According to ωB97M-V/SMD//B3LYP-D4, the aqueous reaction H2O + Al(OH)2(OAl(OH)2(H2O))(H2O) → Al(OH)3(H2O) + Al(OH)3(H2O) (1 mol dm⁻³ in pure water, undissociated forms, no explicit solvent) (remark: checked against only a few measurements) has a ΔG_rxn at 25 °C of 35.4 kJ mol⁻¹ and a reaction electronic energy of 63.4 kJ mol⁻¹.

At the r2SCAN-D4/SMD//B3LYP-D4 level, the aqueous reaction HF + SiH(OH)(NH2)(SiH3) → SiF(OH)(NH2)(SiH3) + H2 (undissociated molecules at 1 mol/L in pure water, no explicit solvent) (remark: checked against only a few measurements; the continuum hydrates HF too weakly) shows a ΔG_rxn at 25 °C of -132.7 kJ mol⁻¹.